Simulation summary

At the r2SCAN level, Cu2IrGa [P4/mmm] (remark: without LO-TO splitting) shows a highest optical phonon frequency at Γ of 236 cm^-1.
According to PET-OMat-S (machine-learned potential), WRh [No. 123] has a modulus of rigidity (Hill average) of 145.3 GPa, a Hill-averaged Young's modulus of 372.8 GPa, a single-crystal elastic constant C11 of 575.2 GPa, a single-crystal elastic constant C12 of 98.98 GPa, a single-crystal elastic constant C13 of 191.2 GPa and a single-crystal elastic constant C33 of 465.6 GPa.
At the PBEsol level, Y3Ni2Au [No. 123] shows a bulk modulus B of 94 GPa.
According to r2SCAN+D3(BJ)-ATM+SOC, TiTa4Mo [No. 12] (+0.75% uniaxial strain parallel to [100]) has a volume of 17.3 Å³/atom.